Calculated properties

[r2SCAN] tetragonal Ni2CoSc6 [I4/mcm]: shear elastic modulus = 20 GPa, elastic modulus = 57 GPa
[r2SCAN] cubic perovskite cesium cadmium fluoride [Pm-3m]: total magnetic moment per atom = 0.00 μB per atom